Task: estimate the PET-MAD-S 1.6 (machine-learned potential) result for Ca2Au3 [P-3m1].
Answer: lowest optical phonon at the zone centre (negative if imaginary) 32.47 cm⁻¹

Q: What does r²SCAN give for K2AlF6 [P-3m1]?
A: The volume is 13.6 Å³ per atom.

Q: What does PET-OMat-S (machine-learned potential) give for HfTiCu4In2 [P4/mmm]?
A: The volume is 15.8 Å³ per atom.

Task: estimate the GGA-PBEsol result for MgHgSe2 [P-4m2] (+2.4% biaxial strain in the (001) plane).
Answer: energy relative to the unstrained cell 3.803 meV/atom and mean in-plane stress, positive in tension 0.919 GPa

Task: estimate the AK13 result for KAlSbH [R3m].
Answer: mean electronic relative permittivity 5.266 and long-wavelength refractive index (mean over directions) 2.295

Q: What does MACE-MPA-0 (machine-learned potential) give for CsMgZn3P3 [Pmm2]?
A: The volume is 22.9 Å³ per atom.

Q: What does AM05 give for Ru2Cu [P63/mmc]?
A: The calculated band gap is 0.00 eV.

Task: estimate the AM05 result for Pt2Ge2TeS [P2_1] (at 10 GPa).
Answer: calculated smallest direct gap 0.894 eV